Computed values

- MgCl2(10-14) surface, reaction Mg* + 2 Cl* + NH3(g) → Mg vacancy + MgCl(NH2)(g) + HCl(g) at a top Mg atom (originally bonded to 5 Cl), A = 1.56 nm² per surface cell: ωB97M-V//r2SCAN+rVV10 (remark: r2SCAN+rVV10 missed its lab check on which materials etch) overall reaction energy, normalised to the number of atoms removed 4.86 eV
- bare RuAl(110), Hf atom (bonded to 4 I, and to 2 Ru and 2 Al of the surface) of intact adsorbed HfI4, coverage 1.00 per nm²: r2SCAN ΔSCF on r2SCAN+rVV10 geometries (remark: not checked against measurements; partly dissociated, with a bond stretched by over 18%; less sure for a transition metal in a compound) Hf 4f7/2 BE shift from Hf with 4 bonded I neighbors in HfI4 vapor (WF of the adsorbate-free surface added) -3.15 eV, Hf 4f7/2 BE shift due to initial-state effects, relative to Hf with bonds to 4 I in HfI4 vapor, with the adsorbate-free surface's WF added -0.78 eV, final-state (FS) term of the Hf 4f7/2 CLS (ref. Hf bound to 4 I in HfI4 gas, adsorbate-free surface WF added) -2.37 eV
- rearranged configuration of F-bearing a-HfO2 after HF adsorption at 0.8 molecules/nm², removal of one surface atom as HfF4(g), A = 1.20 nm² per surface cell: HSE06//r2SCAN+rVV10 (remark: not checked against measurements; an upper bound; one patch of a glass that a learned potential made) E_rem, lowest value among the sites found, any ligands sourced from the surface 3.76 eV
- clean Si(001)-2×1, with its top layer of Ge, reaction Al (second layer) + Ge (top layer) → Al (top layer) + Ge (second layer) (direct exchange between the top two layers; the two bonded atoms swap places directly, with no adatom or vacancy to help), 2.36 nm² cell: rev-vdW-DF2//r2SCAN+rVV10 (remark: not checked against measurements) activation barrier from an intermediate 0.92 eV, reverse barrier height E_b,rev 1.37 eV
- one Mg atom on a perfect, vacancy-free 1T-HfS2 ML sheet (freestanding): RPBE on r2SCAN+rVV10 geometries (remark: the same calculation in r2SCAN+rVV10 missed its lab check; may not be converged) E_ads at the most favorable site, referenced to the isolated atom, positive for binding 0.95 eV, E_TS − E_free atom for penetration through the sheet 2.59 eV
- clean surface of InGaZnO4 in the amorphous phase, surface Zn atom (bonded to 3 O, and to Cl of the adsorbate; 1.7 Å below the adsorbate-free surface's top heavy atom) beside reacted Si2Cl6 (split into Cl5Si2 (on O and Zn) and Cl (on Ga)), at a coverage of 0.86/nm²: PBEsol ΔSCF on r2SCAN+rVV10 geometries (remark: its lab check passed, but had no case like this; one small patch, and a learned potential made the glass; other products may be lower) Zn 2p3/2 core-level shift with respect to the substrate line 0.49 eV
- NiSi (#62), randomly located carbon interstitial defects (C_i), 3.1 per 100 host lattice sites, initially placed at the site picked by a machine-learned interatomic potential, static ions, orientationally averaged: r2SCAN + Kubo-Greenwood on PBEsol geometries (remark: not checked against measurements; the interstitials may not be on their most stable site; another site could change it twofold or more; many defects may have changed form on relaxing) ρ_0 82.5 μΩ-cm, residual resistivity per unit defect concentration 26 μΩ cm per % of sites
- Mo(CH3NCH2)(N(CH3)2)3 adsorbed on Mo/N-terminated β-Mo2N(001): RPBE//rev-vdW-DF2 (remark: the same calculation in rev-vdW-DF2 missed its lab check) formation energy referenced to solid Mo and gas-phase CH4, NH3 and H2 10.52 eV
- hydroxylated α-Al2O3(0001) (15.3 bridging OH/nm²), band of the Mo-O stretch of O bonded to Al and Mo (mixed with the bend of OH bonded to Mo; one mode per cell) at the reacting site after the step O-MoF5* + H2O → O-MoF4(OH)* + HF (earlier: MoF6 binds at O-H and loses F as HF), A_cell = 1.4 nm²: rev-vdW-DF2 (remark: not checked against measurements; the product may have lower forms) infrared intensity per cell for polarization perpendicular to the surface 130 km/mol
- amorphous Si3N4 with 4.3 NH2 and 4.3 NH per nm², MoF6 adsorbed, 1.16 nm² cell: r2SCAN+rVV10 (remark: one patch of a glass that a learned potential made; the slab has a lower form) shortest distance from the molecule's Mo to the surface's N 2.32 angstrom, shortest distance from the molecule's F to the surface's H 2.12 angstrom, Bader net charge of the adsorbate -0.38 e
- the gas-phase dissociative electron attachment e⁻ + RuMeF → RuMe + F⁻: r2SCAN-D4//ωB97X-D3(BJ) (remark: not checked against measurements) thermodynamic threshold energy at 0 K 1.42 eV
- H-passivated Si(100)-(2×1), each dimer atom bonded to one H, reaction Si-H* + HfI4 → Si-HfI3* + HI (ligand exchange on a hydrogen-ended surface), lateral cell area of 1.18 nm²: transition-state theory on r2SCAN+rVV10 (remark: not checked against measurements) log10 r (r in s⁻¹ per free site), from the gas phase at 1 Torr and 100 °C -16.7, log10 r (r in s⁻¹ per free site), from the gas phase at 1 Torr and 200 °C -13.0, log10 r (r in s⁻¹ per free site), from the gas phase at 1 Torr and 300 °C -10.6, log10 r (r in s⁻¹ per free site), from the gas phase at 1 Torr and 400 °C -8.9, common logarithm of the rate constant in s⁻¹ for the adsorbed reactant to cross the barrier at 100 °C -9.2, common logarithm of the rate constant in s⁻¹ for the adsorbed reactant to cross the barrier at 200 °C -4.4
- bare monoclinic ZrO2(-111), ordered monolayer of the phosphonic acid C6H7O3P (R-PO(OH)2 → RPO3H* + H*, R = phenyl, H* on a surface anion): optB88-vdW on rev-vdW-DF2 geometries (remark: not checked against measurements; a small difference, which magnifies errors; at one density or more, protons moved, so the layer isn't quite the equation's product) reaction energy per additional molecule as coverage goes from 2.25 to 4.51 nm⁻² (negative if favourable) -2.4 eV
- Σ = 19 (331)[1-10] symmetrical tilt GB in fcc Cu: DFT (r2SCAN) largest cavity radius, center to nearest nucleus 2.01 angstrom
- the reaction W(CH3)* + H* → W* + CH4* on W(110): harmonic transition-state theory on RPBE//rev-vdW-DF2 (remark: only an estimate, as no saddle converged) log10 of the forward rate coefficient in s⁻¹ per surface site at 200 °C, for unit coverages of the reactants 2.8, log10 of the forward rate coefficient in s⁻¹ per surface site at 300 °C, for unit coverages of the reactants 4.5, log10 of the forward rate coefficient in s⁻¹ per surface site at 400 °C, for unit coverages of the reactants 5.7, common logarithm of the rate constant of the back reaction in s⁻¹ per site, at 300 °C and unit coverages 7.3
- Ti(CH3)Br3(a) + H(a) → TiBr3(a) + CH4(a) on Al3Ti(110) (Al-terminated): rev-vdW-DF2 (remark: this method missed its lab check) reaction barrier referenced to the separately adsorbed reactants 0.95 eV
- isolated Li⁰–Cs⁰ atom pair, lowest-energy state found, with respect to the isolated atoms: scalar-relativistic ωB97M-V (remark: not checked against measurements) interaction energy at a separation of 2.4 Å 0.578 eV, interaction energy at a separation of 2.6 Å 0.101 eV, interaction energy at a separation of 2.8 Å -0.252 eV, interaction energy at a separation of 3 Å -0.495 eV
- decomposition of CH3CH2C* to CH3CHC* and H* on the Sc/Si-terminated (010) surface of ScSi indexed with c < a < b: harmonic transition-state theory on optB88-vdW//rev-vdW-DF2 (remark: the same calculation in rev-vdW-DF2 missed its lab check on barriers) common logarithm of the rate constant of the back reaction in s⁻¹ per site, at 300 °C and unit coverages 5.7
- terbium-doped Hf0.5Zr0.5O2 in the polar Pca2_1 phase, Tb on 12.5% of cation sites with compensating V_O on 3.12% of O sites, zero external stress, one Hf14Zr14Tb4O62 SQS supercell, one domain, index 1 for the long axis and 3 for the polar axis, pointing along P relative to fluorite: DFT (r2SCAN) (remark: not checked against measurements; functionals disagree widely) e33 -0.62 C m⁻²
- 4H-SiC (P63mc), Ta on C's site, on the 2a site with 4 Si neighbours at a mean 1.89 Å: G0W0@r2SCAN + r2SCAN relaxation energies (remark: spin-orbit coupling matters here, and is left out; less sure for a partly filled d or f shell; an unsure finite-size correction; the host's gap may be too narrow; not converged with the cell's size; not checked against measurements) charge-state transition level (+3/+2) referenced to the VBM 0.47 eV
- B-site Ta substitutional in a freestanding hexagonal BN sheet: hybrid DFT (HSE06) (remark: such sites, shapes and spins missed their lab check) N_↑ − N_↓ (q = 0) 2 μ_B, nearest-neighbor distance of the Ta atom (to N) in the 0 charge state 1.94 angstrom, Bader charge of the Ta atom in charge state 0 1.64 e, N_↑ − N_↓ (q = -1) 3 μ_B, nearest-neighbor distance of the Ta atom (to N) in the -1 charge state 2.03 angstrom, Bader charge of the Ta atom in charge state -1 1.11 e
- amorphous SiCN:H with a hydrogen content of 39 at.% (simulation cell Si36N22C28H54), reaction Si-H + HCl → Si-Cl + H2 of one molecule with one Si-H bond, attack at Si bearing 1 H, 2 N and 1 C, leaving H attached to 1 Si, at one 1.5 Å bond selected for a low-energy TS: transition-state theory on r2SCAN+rVV10 (remark: not checked against measurements; the glass is a bond-switching model; no tunnelling or back reaction) log₁₀(k_0/s⁻¹) at 25 °C, with the zero-point term absorbed into the prefactor k_0 13.8, log10 of the first-order rate constant in s⁻¹ at 400 °C for a molecule adjacent to the bond 11.8, log10(r/s⁻¹) for the per-bond rate r at 400 °C and an equilibrium gas pressure of 1 bar 1.5, log₁₀(k_0/s⁻¹) at 400 °C, with the zero-point term absorbed into the prefactor k_0 13.8, log10 of the first-order rate constant in s⁻¹ at 900 °C for a molecule adjacent to the bond 12.7, log10(r/s⁻¹) for the per-bond rate r at 900 °C and an equilibrium gas pressure of 1 bar 3.6
- surface reaction RuO3(OH)(ads) + H(ads) → RuO3(ads) + H2O(ads) on Ru(0001): harmonic transition-state theory on optB88-vdW//rev-vdW-DF2 (remark: the same calculation in rev-vdW-DF2 missed its lab check on barriers; a lower path, on which other bonds change too, may exist) log10 of the forward rate coefficient in s⁻¹ per surface site at 200 °C, for unit coverages of the reactants -1.6, log10 of the forward rate coefficient in s⁻¹ per surface site at 300 °C, for unit coverages of the reactants 1.2, log10 of the forward rate coefficient in s⁻¹ per surface site at 400 °C, for unit coverages of the reactants 3.2, common logarithm of the rate constant of the back reaction in s⁻¹ per site, at 300 °C and unit coverages 1.3
- gaseous IrCp(CO)(NCMe)⁻, doublet, in loosely held pieces, anion of: (acetonitrile)(carbonyl)(cyclopentadienyl)iridium: ωB97X-D3(BJ) ZPE 3.728 eV
- non-crystalline In-Zn oxide of metal composition In:Zn = 1:2, H atom (of a hydroxyl; nearest O at 0.970 and 2.38 Å; its O has Zn at 2.04 Å (which has 4 O), Zn at 2.06 Å (3 O), Zn at 2.10 Å (5 O)) at interstitial H (charge -1; as a hydroxyl; nearest metals Zn at 2.5 Å, Zn at 2.5 Å, Zn at 2.6 Å, Zn at 2.6 Å and In at 2.7 Å): LAK on r2SCAN geometries (remark: such values missed their lab check, which had only other elements; a learned potential made the glass; it may ionize in a larger cell; metals trap two of the electrons, and in HSE06 such forms are almost never as stable as charge +1) ²H NMR quadrupolar coupling parameter C_Q 0.288 MHz, asymmetry η_Q of the quadrupole coupling tensor 0.01
- non-crystalline In–Ga–Zn oxide with [In]:[Ga]:[Zn] = 2:1:1, Zn atom (bonded to 5 O; 2.78 Å from the defect) at an O vacancy holding two H (charge +2; as one H on metal and a hydroxyl; the missing O was bonded to 4 In; nearest metals In at 2.0 Å, In at 2.3 Å, In at 2.4 Å, In at 2.7 Å and In at 3.6 Å): LAK on r2SCAN geometries (remark: such values missed their lab check; a learned potential made the glass) zinc-67 quadrupolar coupling C_Q 14.1 MHz
- SiHI adsorbed on Si-terminated IrSi(011) (axes b < a < c): rev-vdW-DF2 shortest Si-Ir distance (adsorbate Si, surface Ir) 2.33 angstrom, shortest I-Si distance (adsorbate I, surface Si) 2.77 angstrom, Si-H bond length of the adsorbed species 1.50 angstrom, Si-I bond length of the adsorbed species 2.64 angstrom
- gaseous AlCl(OH)⁺, singlet, cation of: chloro(hydroxo)aluminium: ωB97X-D3(BJ) ZPE 0.394 eV, lowest vibrational frequency in the harmonic approximation 132 1/cm, largest harmonic wavenumber 3986 1/cm
- unsupported 10-cation-layer (011) slab cleaved from ferroelectric o-Hf0.5Zr0.5O2 (Pca21), [001] polar axis, Hf and Zr on alternating atomic planes, pristine surfaces: r2SCAN+rVV10 (remark: not checked against measurements; it may have no barrier to the lower form; only metastable) average Bader charge on the cations of cation plane 1, counting from the surface with positive polarization charge 2.57 e, average Bader charge on the cations of cation plane 2, counting from the surface with positive polarization charge 2.64 e, average Bader charge on the cations of cation plane 3, counting from the surface with positive polarization charge 2.67 e, average Bader charge on the cations of cation plane 4, counting from the surface with positive polarization charge 2.67 e, average Bader charge on the cations of cation plane 5, counting from the surface with positive polarization charge 2.67 e, average Bader charge on the cations of cation plane 6, counting from the surface with positive polarization charge 2.67 e
- shorted Hf0.5Zr0.5O2-based FeCAP (Pca21 phase, (111) orientation) with Rh(111) electrodes, monodomain ordered-alloy ferroelectric 6 cation layers thick, fcc Rh constrained to its in-plane lattice, abrupt interfaces, polarization with respect to Fm-3m fluorite: r2SCAN+rVV10 (remark: not checked against measurements) electrode ε_2 (lower principal value, matched to film, tensile +) 0.5 %, principal strain ε_max of the electrode constrained to the film lattice (negative if compressive) 3.2 %
- 2H-WS2 (P63/mmc), Sr on W's site, with the pure elements as reservoirs: r2SCAN+rVV10 with HSE06 band edges (remark: not converged with the cell's size; a lower state may be missing; not checked against measurements) defect formation energy E^f for a mid-gap Fermi level 3.50 eV, most stable charge state with the Fermi level at midgap -1 e
- CH3CHCH adsorbed on Si-terminated PtSi(011) (axes b < a < c): rev-vdW-DF2 (remark: this method missed its lab check) formation energy relative to CH4(g) and H2(g) 2.00 eV